{"compound": "In4NP2As", "space_group": "Pmm2", "system": "neutral vacancy on the indium sublattice (next to 2 As and 2 P), supercell of 32 atoms", "method": "MGGAC", "density of states within about 0.4 eV of the Fermi level [states/eV per atom]": 0.218}
{"compound": "Pt9FeZr2", "space_group": "P4/mmm", "system": "neutral vacancy on the platinum sublattice (site 3 of 4), supercell of 24 atoms", "method": "r²SCAN", "remark": "not the ground state", "density of states within about 0.4 eV of the Fermi level [states/eV per atom]": 0.485, "spin polarisation near the Fermi level [%]": -24.22, "net spin moment of the cell [μB]": 10.27, "largest spin moment on one atom [μB]": 3.689}
{"compound": "V3TiC2P2", "space_group": "P3m1", "system": "arsenic on the phosphorus site (next to 3 Ti and 3 V), substitution level 1/8", "method": "optB88-vdW", "density of states within about 0.4 eV of the Fermi level [states/eV per atom]": 0.406}
{"compound": "RhNbP", "space_group": "Pnma", "method": "HISS", "density of states within about 0.4 eV of the Fermi level [states/eV per atom]": 0.418}
{"compound": "Co2CaSiP", "space_group": "I4mm", "system": "neutral cobalt antisite on the silicon site, supercell of 25 atoms", "method": "DFT-LDA", "density of states within about 0.4 eV of the Fermi level [states/eV per atom]": 0.698}
{"compound": "SrCu3", "space_group": "R-3m", "system": "Ag substituting for Cu (site 1 of 2), 16.7% Ag", "method": "GGA-PBEsol", "density of states within about 0.4 eV of the Fermi level [states/eV per atom]": 0.399}
{"compound": "Ru2Ca2O7", "space_group": "Imma", "method": "HSE", "density of states within about 0.4 eV of the Fermi level [states/eV per atom]": 0.010, "largest spin moment on one atom [μB]": 1.857}
{"compound": "Al3Ag4", "space_group": "I4mm", "system": "lead on the aluminum site (site 1 of 3), substitution level 1/15", "method": "HSEsol", "density of states within about 0.4 eV of the Fermi level [states/eV per atom]": 0.289}
{"compound": "Ni9Si2Sb", "space_group": "P4/mmm", "method": "HSE", "remark": "doubtful: the average over energy may be far from the value at the Fermi level itself, and can even change the other way", "density of states within about 0.4 eV of the Fermi level [states/eV per atom]": 0.308}
{"compound": "In2Zr8C3N3", "space_group": "P-3m1", "system": "neutral zirconium antisite on the indium site, supercell of 48 atoms", "method": "vdW-DF-cx", "density of states within about 0.4 eV of the Fermi level [states/eV per atom]": 0.357}
{"compound": "TaW4Mo", "space_group": "P21/m", "system": "neutral W-on-Mo antisite, 24-atom cell", "method": "HSE", "density of states within about 0.4 eV of the Fermi level [states/eV per atom]": 0.309}
{"compound": "Al4Ga3Ba2Ge", "space_group": "P-4m2", "system": "neutral gallium antisite on the aluminum site (site 3 of 3), supercell of 40 atoms", "method": "GGA-PBEsol", "density of states within about 0.4 eV of the Fermi level [states/eV per atom]": 0.273}